compound; theory; remark; result
a-Hf0.6Zr0.18Si0.13Y0.09O1.955; r2SCAN; a learned potential made the glass; static relative permittivity 16.821
a-Zr0.66Al0.34O1.83; r2SCAN+rVV10; a learned potential made the glass; "mean Born effective charge of aluminum 3.02 e; mean Born effective charge of oxygen -2.37 e; mean Born effective charge of zirconium 5.00 e"
amorphous Ta0.76Ti0.24 alloy; r2SCAN; "a learned potential made the glass; some cells are partly ordered"; "harmonic vibrational heat capacity per unit mass at 100 K 0.120 J g⁻¹ K⁻¹; harmonic vibrational heat capacity per unit mass at 150 K 0.143 J g⁻¹ K⁻¹; harmonic vibrational heat capacity per unit mass at 200 K 0.153 J g⁻¹ K⁻¹; harmonic vibrational heat capacity per unit mass at 250 K 0.158 J g⁻¹ K⁻¹; harmonic vibrational heat capacity per unit mass at 300 K 0.160 J g⁻¹ K⁻¹; harmonic vibrational heat capacity per unit mass at 400 K 0.163 J g⁻¹ K⁻¹"
a-SiZrOxNy (Si:Zr = 78:22, O:N = 65:35); r2SCAN+rVV10; a learned potential made the glass; dens. 3.26 g cm⁻³